Calculated properties

When RbHgScSe₃ (C2/m) is calculated with r²SCAN+rVV10, the magnetic moment is 0.0 μB per atom. We ran r2SCAN on K₂ZnOS (Ima2) and found that its magnetic moment is 0.0 μB per atom.